{"formula": "AgCd2AlO4 (silver cadmium aluminum oxide)", "sg": "I-42m", "case": "(101)-oriented surface", "xc": "r2SCAN meta-GGA", "surface energy [J/m²]": 0.98}
{"formula": "KAg7Ta4Nb4O24", "sg": "I4mm", "case": "(100)-oriented surface", "xc": "r2SCAN meta-GGA", "surface energy [J/m²]": 1.38}
{"formula": "Ba11Sr4PdO16 (barium strontium palladium oxide)", "sg": "I4/mmm", "case": "(103)-oriented surface", "xc": "r2SCAN meta-GGA", "remark": "may be polar", "surface energy [J/m²]": 0.52}
{"formula": "Zn4Se3S", "sg": "P-43m", "case": "(331) surface", "xc": "r2SCAN meta-GGA", "surface energy [J/m²]": 0.60}
{"formula": "Zr2Co3Ge4 (zirconium cobalt germanide)", "sg": "Cmce", "case": "(010)-oriented surface, NSP calculation", "xc": "r2SCAN meta-GGA", "surface energy [J/m²]": 1.69}
{"formula": "Pd6CuTe (palladium copper telluride)", "sg": "Fm-3m", "case": "(331)-oriented surface", "xc": "r2SCAN meta-GGA", "surface energy [J/m²]": 1.27}
{"formula": "Ca2PbGe2 (calcium lead germanide)", "sg": "P4/mbm", "case": "(201)-oriented surface", "xc": "r2SCAN meta-GGA", "surface energy [J/m²]": 0.62}
{"formula": "CdSb-type zinc monoarsenide", "case": "(001)-oriented surface", "xc": "r2SCAN meta-GGA", "surface energy [J/m²]": 0.54}
{"formula": "GaMoO4 (gallium molybdenum oxide)", "sg": "I41md", "case": "(100)-oriented surface", "xc": "r2SCAN+U+rVV10", "surface energy [J/m²]": 0.97}
{"formula": "Zr3TaSi2 (zirconium tantalum silicide)", "sg": "Fmm2", "case": "(111)-oriented surface", "xc": "r2SCAN meta-GGA", "surface energy [J/m²]": 2.18}
{"formula": "Sn7WO16 (tin tungsten oxide)", "sg": "Immm", "case": "(110)-oriented surface", "xc": "DFT (PBEsol)", "surface energy [J/m²]": 1.00}
{"formula": "intermetallic Sm3Au3Bi4", "sg": "I-43d", "case": "(110)-oriented surface, alternate slab termination", "xc": "r2SCAN+rVV10", "remark": "may be polar", "surface energy [J/m²]": 1.09}
{"formula": "LaV47N24 (lanthanum vanadium nitride)", "sg": "Cm", "case": "(021)-oriented surface", "xc": "r2SCAN meta-GGA", "surface energy [J/m²]": 2.45}
{"formula": "Mg2Ag5Ga3", "sg": "C2/c", "case": "(11-1) surface", "xc": "r2SCAN meta-GGA", "surface energy [J/m²]": 0.75}
{"formula": "PbCd11(CN2)12", "sg": "C2/m", "case": "(101)-oriented surface", "xc": "r2SCAN meta-GGA", "surface energy [J/m²]": 0.36}
{"formula": "intermetallic Pd3Cu13", "sg": "Amm2", "case": "(011)-oriented surface", "xc": "r2SCAN meta-GGA", "surface energy [J/m²]": 1.78}